monoclinic Ba3In2As2P2 [C2, #5] / HSE06 / computed bandgap: 1.60 eV